Crystal & Symmetry & Theory & Result \\
\hline
hexagonal Ir1 Se2 Ti6 & P$\bar{6}$2m, no. 189 & DFT-r2SCAN & ⟨V$_{Bader}$⟩(Ti) 12.0 Å^3; ⟨V$_{Bader}$⟩(Ir) 27.0 Å^3; ⟨V$_{Bader}$⟩(Se) 23.2 Å^3 \\
orthorhombic Al2 Hf3 In1 Ni1 Rh2 & Amm2, no. 38 & DFT-r2SCAN & ⟨V$_{Bader}$⟩(Hf) 14.0 Å^3; ⟨V$_{Bader}$⟩(Ni) 21.5 Å^3; ⟨V$_{Bader}$⟩(Rh) 24.4 Å^3; ⟨V$_{Bader}$⟩(In) 19.8 Å^3; ⟨V$_{Bader}$⟩(Al) 10.0 Å^3 \\
monoclinic Hg1 Ir1 O8 P2 & C2/m, no. 12 & DFT-r2SCAN & ⟨V$_{Bader}$⟩(Hg) 20.9 Å^3; ⟨V$_{Bader}$⟩(Ir) 11.9 Å^3; ⟨V$_{Bader}$⟩(P) 2.9 Å^3; ⟨V$_{Bader}$⟩(O) 14.3 Å^3 \\
orthorhombic Ge1 Ni1 U1 & Pnma, no. 62 & DFT-r2SCAN & ⟨V$_{Bader}$⟩(U) 20.6 Å^3; ⟨V$_{Bader}$⟩(Ni) 14.5 Å^3; ⟨V$_{Bader}$⟩(Ge) 18.6 Å^3 \\
monoclinic Ag1 Ba1 O6 Se2 & C2/c, no. 15 & DFT-r2SCAN & ⟨V$_{Bader}$⟩(Ag) 19.0 Å^3; ⟨V$_{Bader}$⟩(Ba) 25.4 Å^3; ⟨V$_{Bader}$⟩(Se) 16.2 Å^3; ⟨V$_{Bader}$⟩(O) 16.5 Å^3 \\
monoclinic As1 Cs1 Cu1 O4 & C2/m, no. 12 & r²SCAN+U & ⟨V$_{Bader}$⟩(Cs) 37.3 Å^3; ⟨V$_{Bader}$⟩(Cu) 12.4 Å^3; ⟨V$_{Bader}$⟩(As) 7.6 Å^3; ⟨V$_{Bader}$⟩(O) 16.1 Å^3 \\
monoclinic Ca3 Pd1 Sr1 & Pm, no. 6 & DFT-r2SCAN & ⟨V$_{Bader}$⟩(Sr) 28.2 Å^3; ⟨V$_{Bader}$⟩(Ca) 31.9 Å^3; ⟨V$_{Bader}$⟩(Pd) 54.2 Å^3 \\
Mn & P4132 & DFT-r2SCAN & ⟨V$_{Bader}$⟩(Mn) 14.3 Å^3 \\
monoclinic Ag1 Ga4 Zn1 & P2/c, no. 13 & DFT-r2SCAN & ⟨V$_{Bader}$⟩(Ag) 19.0 Å^3; ⟨V$_{Bader}$⟩(Zn) 15.4 Å^3; ⟨V$_{Bader}$⟩(Ga) 17.4 Å^3 \\
La2IrZn16 & R3m & DFT-r2SCAN & ⟨V$_{Bader}$⟩(La) 22.2 Å^3; ⟨V$_{Bader}$⟩(Ir) 21.1 Å^3; ⟨V$_{Bader}$⟩(Zn) 15.2 Å^3 \\
tetragonal Al1 Rh4 Zn2 Zr1 & P4/mmm, no. 123 & DFT-r2SCAN & ⟨V$_{Bader}$⟩(Zr) 11.9 Å^3; ⟨V$_{Bader}$⟩(Rh) 18.5 Å^3; ⟨V$_{Bader}$⟩(Zn) 11.2 Å^3; ⟨V$_{Bader}$⟩(Al) 5.8 Å^3 \\
Cu3Ag & C2/m & DFT-r2SCAN & ⟨V$_{Bader}$⟩(Cu) 11.9 Å^3; ⟨V$_{Bader}$⟩(Ag) 16.1 Å^3 \\
Ca2Pt4InSi3 & P-4m2 & DFT-r2SCAN & ⟨V$_{Bader}$⟩(Ca) 13.1 Å^3; ⟨V$_{Bader}$⟩(Pt) 25.2 Å^3; ⟨V$_{Bader}$⟩(In) 17.2 Å^3; ⟨V$_{Bader}$⟩(Si) 13.5 Å^3 \\
Ru4Si3 & Pnma & DFT-r2SCAN & ⟨V$_{Bader}$⟩(Ru) 15.1 Å^3; ⟨V$_{Bader}$⟩(Si) 9.5 Å^3 \\
orthorhombic Cu1 Pa1 Rb1 S3 & Cmcm, no. 63 & r²SCAN+rVV10 & ⟨V$_{Bader}$⟩(Rb) 26.9 Å^3; ⟨V$_{Bader}$⟩(Cu) 13.6 Å^3; ⟨V$_{Bader}$⟩(Pa) 19.8 Å^3; ⟨V$_{Bader}$⟩(S) 29.8 Å^3 \\
tetragonal Mo1 O3 Sr1 & P4/mmm, no. 123 & r²SCAN+U & ⟨V$_{Bader}$⟩(Sr) 16.3 Å^3; ⟨V$_{Bader}$⟩(Mo) 10.0 Å^3; ⟨V$_{Bader}$⟩(O) 12.7 Å^3 \\
orthorhombic Ga1 Pd1 Sc1 & Pnma, no. 62 & DFT-r2SCAN & ⟨V$_{Bader}$⟩(Sc) 11.3 Å^3; ⟨V$_{Bader}$⟩(Pd) 23.2 Å^3; ⟨V$_{Bader}$⟩(Ga) 17.3 Å^3 \\
monoclinic C$_{6}$H$_{14}$Mo$_{2}$N$_{2}$O$_{8}$S$_{4}$Zn & P2$_{1}$, no. 4 & r²SCAN+rVV10 & ⟨V$_{Bader}$⟩(N) 11.6 Å^3; ⟨V$_{Bader}$⟩(H) 3.9 Å^3; ⟨V$_{Bader}$⟩(Zn) 11.2 Å^3; ⟨V$_{Bader}$⟩(Mo) 11.5 Å^3; ⟨V$_{Bader}$⟩(C) 6.9 Å^3; ⟨V$_{Bader}$⟩(O) 16.0 Å^3 \\
monoclinic Mo1 O6 Pd1 Sr2 & C2/m, no. 12 & DFT-r2SCAN & ⟨V$_{Bader}$⟩(Sr) 16.3 Å^3; ⟨V$_{Bader}$⟩(Pd) 16.4 Å^3; ⟨V$_{Bader}$⟩(Mo) 8.4 Å^3; ⟨V$_{Bader}$⟩(O) 13.1 Å^3 \\
orthorhombic C2 La2 Mo1 & Pnma, no. 62 & DFT-r2SCAN & ⟨V$_{Bader}$⟩(La) 22.6 Å^3; ⟨V$_{Bader}$⟩(Mo) 20.5 Å^3; ⟨V$_{Bader}$⟩(C) 16.9 Å^3 \\
tetragonal Au1 Hf2 Rh1 & P4/mmm, no. 123 & DFT-r2SCAN & ⟨V$_{Bader}$⟩(Hf) 13.9 Å^3; ⟨V$_{Bader}$⟩(Rh) 21.5 Å^3; ⟨V$_{Bader}$⟩(Au) 23.9 Å^3 \\
orthorhombic P2 Ti3 & Pnma, no. 62 & DFT-r2SCAN & ⟨V$_{Bader}$⟩(Ti) 10.9 Å^3; ⟨V$_{Bader}$⟩(P) 21.3 Å^3 \\
tetragonal Mn1 Pd3 & I4/mmm, no. 139 & DFT-r2SCAN & ⟨V$_{Bader}$⟩(Mn) 10.9 Å^3; ⟨V$_{Bader}$⟩(Pd) 16.2 Å^3 \\
La2AgZn2 & C2/m & DFT-r2SCAN & ⟨V$_{Bader}$⟩(La) 26.3 Å^3; ⟨V$_{Bader}$⟩(Ag) 25.0 Å^3; ⟨V$_{Bader}$⟩(Zn) 23.6 Å^3 \\
tetragonal Ge1 Li2 Ra1 S4 & I$\bar{4}$2m, no. 121 & DFT-r2SCAN & ⟨V$_{Bader}$⟩(Li) 4.2 Å^3; ⟨V$_{Bader}$⟩(Ra) 30.1 Å^3; ⟨V$_{Bader}$⟩(Ge) 12.6 Å^3; ⟨V$_{Bader}$⟩(S) 34.4 Å^3 \\
orthorhombic Al1 Pb1 Rb1 Te3 & Cmcm, no. 63 & r²SCAN+rVV10 & ⟨V$_{Bader}$⟩(Rb) 30.3 Å^3; ⟨V$_{Bader}$⟩(Pb) 26.6 Å^3; ⟨V$_{Bader}$⟩(Al) 9.1 Å^3; ⟨V$_{Bader}$⟩(Te) 50.9 Å^3 \\
rhombohedral Au1 Bi8 Ir3 & R$\bar{3}$, no. 148 & r²SCAN+rVV10 & ⟨V$_{Bader}$⟩(Ir) 23.4 Å^3; ⟨V$_{Bader}$⟩(Au) 25.7 Å^3; ⟨V$_{Bader}$⟩(Bi) 26.0 Å^3 \\
tetragonal Co1 F2 & P4$_{2}$/mnm, no. 136 & r²SCAN+U & ⟨V$_{Bader}$⟩(Co) 9.3 Å^3; ⟨V$_{Bader}$⟩(F) 12.9 Å^3 \\
monoclinic C$_{5}$H$_{9}$Br$_{3}$O$_{2}$ & P2$_{1}$/m, no. 11 & r²SCAN+rVV10 & ⟨V$_{Bader}$⟩(C) 7.6 Å^3; ⟨V$_{Bader}$⟩(H) 6.1 Å^3; ⟨V$_{Bader}$⟩(O) 13.3 Å^3; ⟨V$_{Bader}$⟩(Br) 33.1 Å^3 \\
monoclinic Au2 La3 O1 & C2/c, no. 15 & DFT-r2SCAN & ⟨V$_{Bader}$⟩(La) 23.7 Å^3; ⟨V$_{Bader}$⟩(Au) 35.7 Å^3; ⟨V$_{Bader}$⟩(O) 13.6 Å^3 \\
cubic Ce4 Sb3 & I$\bar{4}$3d, no. 220 & r²SCAN+rVV10 & ⟨V$_{Bader}$⟩(Ce) 24.7 Å^3; ⟨V$_{Bader}$⟩(Sb) 40.3 Å^3 \\
tetragonal Ge4 In6 Tb11 & I4/mmm, no. 139 & DFT-r2SCAN & ⟨V$_{Bader}$⟩(Tb) 19.7 Å^3; ⟨V$_{Bader}$⟩(In) 32.3 Å^3; ⟨V$_{Bader}$⟩(Ge) 32.7 Å^3 \\